DFT results

compound; space group; system; functional; result
cubic Y2NH3; Pn-3m; -; hybrid DFT (HSE06); calculated Eg 0.9 eV
KNb4Si8N16; P-6m2; -; DFT (r2SCAN); "mass per unit volume 3.91 g/cm^3; ΔE vs. competing phases 59 meV per atom; E_coh per atom 6.04 eV/atom"
monoclinic Na5InTe3; P21/c; -; r2SCAN+rVV10; formation energy -0.9 eV/atom
tetragonal K2SnTe5; I4/mcm; -; r2SCAN+rVV10; formation energy -0.6 eV/atom
hexagonal Mg3Ni5Pt; P6322; neutral magnesium vacancy; DFT (r2SCAN); vacancy-induced Δμ_tot 1.6 μ_B
PbBiCuO2S; P4/nmm; -; rev-vdW-DF2; V/N 18 Å³ per atom
cubic RhBe4Ga; F-43m; -; DFT (r2SCAN); "shear modulus 134 GPa; elastic modulus 320 GPa"
orthorhombic iridium monosilicide(011) surface; -; slab: large; DFT (r2SCAN); "DFT-r2SCAN H2O adsorption energy -0.75 eV; DFT-r2SCAN NH3 adsorption energy -1.25 eV; H2O adsorption energy minus NH3 adsorption energy with the r2SCAN meta-GGA functional 0.50 eV"
Ca6Mg21Si2; R3m; -; DFT (r2SCAN); V/N 25 Å³ per atom
orthorhombic TiWN3; Cmcm; -; DFT (PBEsol); "mass per unit volume 9.13 g/cm^3; ΔE vs. competing phases 144 meV per atom; total density of states (TDOS) at EF 0.38 per eV per atom"
trigonal In19As14Te7; P31m; -; r2SCAN+rVV10; total density of states (TDOS) at EF 0.126 per eV per atom
triclinic Fe3Al3Si2; P1; -; DFT (r2SCAN); V/N 12 Å³ per atom
orthorhombic Sr3(SO4)F4; Pmma; -; r2SCAN+U, scaled to measurement; Eem(Mn²⁺) from r²SCAN+U 1.98 eV
monoclinic NaMg7Hg23BS32; Cm; -; HSEsol; formation energy -0.6 eV/atom
rhombohedral TaNb2AuC2S; R3m; -; r2SCAN, quasi-harmonic to first order; αc (300 K, r²SCAN) 5.9 10⁻⁶/K
rhombohedral Sn4TeSe7; R3m; -; hybrid DFT (HSE06); "calculated minimum direct band gap 0.57 eV; calculated SOC-corrected band gap 0.40 eV"